Simulation summary

Q: What does r²SCAN+rVV10 give for tetrakis(dimethylamido)hafnium adsorbed on a full inhibitor layer of acetic acid (bound by AcOH → C2H3O2* + H*; 3.2 per nm²), less one molecule per cell, on bare C54-TiSi2(001) slab (1.57 nm² cell) (remark: the slab has a lower form)?
A: The minimum interatomic distance between N of the adsorbed molecule and Ti of the substrate surface is 2.26 Å, the elevation of the precursor's Hf above the highest non-hydrogen atom of the undisturbed layer is -0.6 Å and the q_Bader of the adsorbed molecule is -0.01 e.